Computed values

[LAK on r2SCAN geometries] a-Ga-Zn-O (cation ratio Ga:Zn = 1:2), O atom (bonded to 1 Ga and 2 Zn; 3.63 Å from the defect) at an O vacancy (charge 0; the missing O was bonded to 1 Ga and 2 Zn; nearest metals Zn at 1.3 Å, Ga at 1.6 Å, Zn at 2.2 Å, Zn at 3.4 Å and Ga at 3.4 Å) (remark: such values missed their lab check; a learned potential made the glass): electric quadrupole coupling constant C_Q of the O-17 nucleus = 4.64 MHz